Simulation summary

Crystal & Space group & Case & Theory & Remark & Result \\
\hline
gaseous NbCl4(NHtBu)⁻ & - & doublet, anion of: (tert-butylamido)tetrachloroniobium & ωB97X-D3(BJ) & - & vibrational zero-point energy 3.910 eV \\
Mo((CH$_3$)$_3$CN)2Cl$_2$* -> Mo((CH$_3$)$_3$CN)Cl$_2$* + (CH$_3$)$_3$CN* on Mo(110) with 24.0×10¹⁴ B cm⁻² preadsorbed & - & 1.75 nm² cell & rev-vdW-DF2 & this method missed its lab check on clean surfaces' barriers; the barrier may be far too high, as the path may not begin at the reactant's lowest pose; the search may have missed a lower arrangement of the layer; the clean surface was searched harder than the layer & E$_{TS}$(covered) − E$_{TS}$(clean), both relative to the gas phase 3.90 eV \\
gas-phase reaction BBr$_3$ + PH$_3$ → BBr$_2$PH$_2$ + HBr & - & - & PBE0-D3(BJ)//ωB97X-D3(BJ) & - & enthalpy of reaction at 298 K 40.5 kJ mol⁻¹ \\
rhombohedral ZnInGaO$_4$ & R3m & substitutional bromine on the oxygen site, ordered model, (1 Ga + 3 Zn)-coordinated O site, charge +1 & PBEsol & its small supercell probably lowers the symmetry & Br–Zn distance to the 3 nearest Zn neighbors 2.41 Å; Br–Zn stretching force constant for the 3 nearest Zn neighbors 4.5 eV/Å²; nearest-neighbor Br–Ga distance 2.53 Å; radial force constant of the shortest Br–Ga pair 3.0 eV/Å² \\
clean (100)-oriented TiN surface & - & Sn atom (bonded to 4 N) of intact adsorbed Sn(NMe2)4, coverage 0.86 per nm² & r2SCAN on r2SCAN+rVV10 geometries & at best metastable, as a reacted form is lower & ground-state Bader charge of Sn 2.06 e; net Bader charge of the core-ionized tin atom, core-hole charge included 2.03 e; Bader electron gain ΔN of the adsorbate in response to core ionization (overestimates the transferred charge) 1.06 \\
4H-SiC & - & complex of substitutional arsenic on the silicon site and silicon on the carbon site, 4H polytype, charge 0, spin 1/2, on the hexagonal site of C and the quasi-cubic site of Si, about Cs symmetry, nucleus: As with 3 C at 1.97 to 1.98 Å and 1 Si at 2.21 Å, part of the defect and with the most spin & PBEsol on HSE06 geometries & this charge is never the stable one; the isotropic part lacks core polarization; in a test radical the isotropic part was over 25% off the all-electron value & ⁷⁵As isotropic hyperfine coupling constant a$_{iso}$ 1200 MHz; axial hyperfine interaction parameter b for ⁷⁵As (where A∥ = a + 2b) 24.3 MHz \\
Ta & Im-3m & Ar migration by the interstitial mechanism & PBEsol + harmonic transition-state theory on rescaled r2SCAN geometries and vibrations & not checked against measurements; most of the impurity would be trapped at vacancies, so a measured diffusivity would be lower & log10 diffusivity (m²/s, T = 100 °C) -15.8; log10 diffusivity (m²/s, T = 400 °C) -11.9; log10 diffusivity (m²/s, T = 800 °C) -10.1; apparent activation energy of the diffusion coefficient at 400 °C 0.65 eV; log₁₀ of the diffusivity prefactor in m²/s at 400 °C -7.0 \\
a shorted capacitor of wurtzite AlN (0001) between Ru(0001) electrodes & - & 8 cation planes thick, hcp Ru strained to fit the film, abrupt single-domain model, with 2/3 N added for each outermost cation at its top interface, polarized toward the top interface & r2SCAN+rVV10 & not checked against measurements & film-center-to-bulk ratio of out-of-plane polarization 100 % \\
a-InZnO (In:Zn = 1:2) & - & Zn atom (bonded to 4 O; 3.71 Å from the defect) at an O vacancy holding one H (charge +1; as H on metal; the missing O was bonded to 4 Zn; nearest metals Zn at 1.9 Å, Zn at 1.9 Å, Zn at 2.0 Å, Zn at 2.5 Å and Zn at 3.5 Å) & r2SCAN & not checked against measurements; a learned potential made the glass; without the cell's charged background, about 0.2 eV higher per unit of positive charge; with the core hole its sign may differ & initial-state chemical shift of the Zn 1s binding energy from its mean in the defect-free film 0.48 eV; initial-state Zn 1s core-level shift (CLS) from the same atom's binding energy in the pristine structure 0.10 eV \\
hydroxylated α-Al2O3(0001), with 15.3 bridging OH per nm² & - & loss peak (mostly the antisymmetric C-H stretch of CH3 bonded to N) in the infrared difference spectrum (after less before, reacting groups only, field normal to the surface, 20 cm-1 line width) of the step O-H* + O-SiMe2(NMe2)* → (O)2SiMe2* + HNMe2 (earlier: SiMe2(NMe2)2 binds at O-H and loses NMe2 as HNMe2), 1.4 nm² cell & r2SCAN+rVV10 & such values missed their lab check in r2SCAN+rVV10; the product may have lower forms & harmonic normal-mode frequency 2986 1/cm \\
ordered Hf$_{0.5}$Zr$_{0.5}$O$_2$ & Pc & complex of substitutional silicon on the hafnium site and an oxygen interstitial, polar orthorhombic phase, Hf and Zr in alternate (001) planes, charge -2, at a 3-fold site of O, C1 symmetry, atom: the defect's O, with 1 Si, 1 Hf, 1 Zr and 6 O as neighbours & r2SCAN & - & Einstein frequency along the stiffest axis (all other atoms fixed) 737 1/cm; Einstein wavenumber along the intermediate principal axis (all other atoms fixed) 540 1/cm; Einstein-oscillator wavenumber ν̃_E for one atom vibrating along its axis of smallest force constant in an otherwise rigid lattice 334 1/cm \\
amorphous Ga-Zn oxide (Ga:Zn = 1:1) & - & Zn atom (bonded to 4 O; 3.77 Å from the defect) at an O vacancy holding two H (charge +2; as one H on metal and a hydroxyl; the missing O was bonded to 1 Ga and 2 Zn; nearest metals Ga at 1.7 Å, Zn at 2.1 Å, Zn at 2.1 Å, Zn at 2.9 Å and Zn at 3.8 Å) & LAK on r2SCAN geometries & such values missed their lab check; a learned potential made the glass & ⁶⁷Zn C_Q -12.9 MHz \\
wurtzite AlN & P63mc & Sc on Al's site next to a vacancy of N, charge -1, spin 1, about Cs symmetry, nucleus: Al with 3 N at 1.91 to 1.93 Å, 2.82 Å from the atom with the most spin & HSE06 & the isotropic part lacks core polarization & aluminum-27 A-tensor principal value closest to zero 113 MHz; intermediate-magnitude principal value of the ²⁷Al hyperfine tensor 118 MHz; largest-magnitude principal value of the ²⁷Al hyperfine tensor 143 MHz \\
gaseous cyclohexene & - & C atom (bonded to 2 H and 2 C; C-C 1.53 Å; one of 2 alike), isolated molecule & CCSD(T) with a fixed core hole on r2SCAN+rVV10 geometries & - & C 1s BE shift from C with 4 bonded H neighbors in CH$_4$ vapor -0.42 eV \\
freestanding ZrO$_2$ membrane with (101) faces and 8 cation layers, derived from the polar oIII polymorph (Pca2_1) & - & polar axis c, with 1 × (O replaced by N on the positive face and O replaced by F on the negative face) per 37 Å² cell & r2SCAN+rVV10 & not checked against measurements; the bare film is only metastable & energy change from the bare film (per pair of charges put on the faces, taking up HF and NH3 and giving off H2O, negative if favorable) -0.338 eV; ionisation potential shift relative to the clean slab (measured from the bulk valence band maximum, averaged over the two faces) 0.16 eV \\
Si-I & - & substitutional selenium, neutral & PBEsol (partly with r2SCAN force constants) + T-matrix & not checked against measurements; rough, as its electronic state depends on the k-points; the force constants are rough; sensitive to a small gap between the defect's levels & frequency of the lowest phonon-scattering resonance, sharp or broad, determined from scattering phase shifts 2.7 THz \\
alpha-GaN & - & complex of substitutional manganese on the gallium site and a gallium-site vacancy, charge +1, spin 2, about C1 symmetry, nucleus: Ga with 4 N at 1.93 to 1.97 Å, 6.1 Å from the atom with the most spin & r2SCAN on HSE06 geometries & a state with opposed spins is lower; the ground state is unsure; the isotropic part lacks core polarization; in a test radical the isotropic part was over 25% off the all-electron value & isotropic hyperfine parameter a(⁶⁹Ga) -23.2 MHz; b(⁶⁹Ga) (axial hf term, A∥ = a + 2b) 0.26 MHz \\
amorphous In-Ga-Zn oxide (In:Ga:Zn = 2:1:1) & - & O atom (neighbours Ga at 1.88 Å (which has 4 O), Ga at 2.01 Å (4 O), Zn at 2.07 Å (4 O), In at 2.24 Å (5 O); 2.52 Å from the defect) at an O vacancy (charge +2; the missing O was bonded to 2 Ga and 1 Zn; nearest metals Ga at 1.8 Å, Zn at 1.9 Å, Ga at 2.7 Å, Ga at 2.7 Å and Ga at 3.4 Å), 1 eV broadening, energy scale calibrated to ZnO's measured peak & LAK with a full core hole on r2SCAN geometries & such values missed their lab check; a learned potential made the glass & onset energy of the oxygen K-edge NEXAFS spectrum at the 0.25 Mb level 532.72 eV; spectral centroid E$_c$ of the oxygen K-edge absorption in the range 528 to 548 eV 538.18 eV; O K-edge XANES peak energy (peak 1 of 2) 534.9 eV; energy position of oxygen K-edge XANES peak 2 of 2 537.1 eV \\
a-GaZnO (Ga:Zn = 1:2) & - & O atom (bonded to 1 Ga and 2 Zn; to 2 Ga and 1 Zn without the defect; 2.31 Å from the defect) at interstitial H (charge -1; as a hydroxyl; nearest metals Ga at 2.4 Å, Zn at 2.4 Å, Zn at 2.5 Å, Zn at 2.6 Å and Zn at 2.7 Å) & r2SCAN & not checked against measurements; a learned potential made the glass; metals trap two of the electrons, and in HSE06 such forms are almost never as stable as charge +1; without the cell's charged background, about 0.2 eV higher per unit of positive charge; with the core hole its sign may differ & initial-state chemical shift of the O 1s binding energy from its mean in the defect-free film -0.30 eV; initial-state O 1s core-level shift (CLS) from the same atom's binding energy in the pristine structure 0.33 eV \\
baddeleyite-type HfO$_2$ & - & complex of substitutional nitrogen on the oxygen site and substitutional tantalum on the hafnium site, charge +1, spin 1/2, on the O site with 3 Hf at a mean 2.08 Å, about C1 symmetry, nucleus: O with 3 Hf at 2.05 to 2.13 Å, 2.79 Å from the atom with the most spin & HSE06 & this charge is never the stable one & isotropic part of the ¹⁷O hyperfine tensor -6.40 MHz; A$_{dip}$(¹⁷O) (A∥ = A$_{iso}$ + 2A_dip) -4.20 MHz; N↑ − N↓ in the atom's Voronoi cell 0.024 electrons; s-projected spin magnetization within the atom's PAW sphere 0.001 electrons; spin-up minus spin-down p occupation in the atom's PAW sphere 0.020 electrons \\
gas-phase reaction WO(NH$_2$)$_2$F$_2$ + NH$_3$ → WO(NH$_2$)$_3$F + HF & - & - & ωB97M-V//ωB97X-D3(BJ) & this method missed its lab check on activation energies; the saddle lies below the separated products & enthalpy of the singlet transition state relative to the separated reactants at 298 K 35.8 kJ mol⁻¹ \\
Pd(111) with 1.0 F per nm² on its terrace & - & etch step *PdF + *F → PdF2(g) (the Pd is an adatom, and takes F from the terrace), 1.05 nm² cell & r2SCAN+rVV10 & r2SCAN+rVV10's magnetism here may be an artefact; the open-shell product is less sure & ΔZPE of reaction with the products at infinite separation -0.01 eV \\
cubic Ag & Fm$\bar{3}$m & vacancy-trapped nitrogen, N next to 5 Ag, including the vacancy's formation, N taken from N2 gas & RPBE on rescaled r2SCAN geometries & not checked against measurements; a site further from the vacancy may bind it more & solution energy E$_{sol}$ excluding zero-point energy 4.03 eV; E$_{sol}$ incl. r2SCAN ZPE 4.02 eV \\
a-InGaZnO (In:Ga:Zn = 2:3:1) & - & In atom (bonded to 6 O; 3.97 Å from the defect) at interstitial H (charge -1; as a hydroxyl; nearest metals Zn at 2.3 Å, Zn at 2.4 Å, Ga at 2.5 Å, Ga at 2.6 Å and Zn at 2.7 Å) & r2SCAN & such values missed their lab check, which had only other elements; a learned potential made the glass; metals trap two of the electrons, and in HSE06 such forms are almost never as stable as charge +1 & ¹¹⁵In quadrupolar coupling constant C_Q -232 MHz; quadrupolar asymmetry parameter η$_Q$ 0.70 \\